B2 PdAl [Pm-3m] (-0.8% biaxial strain in the (001) plane) was studied in PBEsol (remark: doubtful: the k-mesh, or the interpolation on it, may be too coarse), where its energy relative to the unstrained cell equals 0.113 meV/atom and its mean in-plane stress, positive in tension equals -0.639 GPa.
87R-SiC [R3m, #160] (-2.4% biaxial strain in the (11-20) plane) was studied in PBEsol, where its energy relative to the unstrained cell equals 20.83 meV/atom and its mean in-plane stress, positive in tension equals -13.77 GPa.
Ta2O5 [Pmmn, #59] (+1% uniaxial strain along [100]) was studied in PBEsol, where its energy relative to the unstrained cell equals 1.010 meV/atom and its uniaxial stress, positive in tension equals 2.615 GPa.
Fe2PtNi3 [P4/mmm, #123] (-1.6% biaxial strain in the (001) plane) was studied in PET-OMat-S (machine-learned potential), where its energy relative to the unstrained cell equals 4.597 meV/atom and its mean in-plane stress, positive in tension equals -3.996 GPa.
Tl2Te [P-3m1] (+4.5% biaxial strain in the (0001) plane, other dimensions held) was studied in MACE-MPA-0 (machine-learned potential), where its energy relative to the unstrained cell equals 15.03 meV/atom and its mean in-plane stress, positive in tension equals 1.320 GPa.
thoreaulite (Ta2SnO6) (-1% uniaxial strain along [010]) was studied in r2SCAN+D3(BJ)-ATM, where its energy relative to the unstrained cell equals 0.628 meV/atom and its uniaxial stress, positive in tension equals -1.541 GPa.
TaZn7 [Fm-3m] (-1.5% uniaxial strain along [111]) was studied in PET-OMAD-S (machine-learned potential), where its energy relative to the unstrained cell equals 1.553 meV/atom and its uniaxial stress, positive in tension equals -2.285 GPa.
Within r2SCAN, ScPd6Sb [P4/mmm, #123] (+2.4% biaxial strain in the (100) plane, other dimensions held) (remark: doubtful) is found to have an energy relative to the unstrained cell of 19.54 meV/atom.
Pt4Ni5 [I4/mmm, #139] (+1.6% biaxial strain in the (001) plane, other dimensions held) was studied in SevenNet-l3i5 (machine-learned potential), where its energy relative to the unstrained cell equals 7.720 meV/atom and its mean in-plane stress, positive in tension equals 5.650 GPa.
3R-CuGaO2 (+1.5% uniaxial strain along [11-20], other dimensions held) was studied in PBEsol, where its energy relative to the unstrained cell equals 1.593 meV/atom and its uniaxial stress, positive in tension equals 3.457 GPa.
Within PBEsol, Cs2AgBiBr6 [Fm-3m] (+2% biaxial strain in the (111) plane) is found to have an energy relative to the unstrained cell of 2.599 meV/atom and a mean in-plane stress, positive in tension of 0.605 GPa.
rhombohedral graphite (C) [R-3m] (-1.2% uniaxial strain along [1-100]) was studied in LDA (remark: doubtful: the cells may differ in a second way, such as a distortion that only some of them made, so their differences needn't come from the stated change), where its energy relative to the unstrained cell equals 4.069 meV/atom and its uniaxial stress, positive in tension equals -10.50 GPa.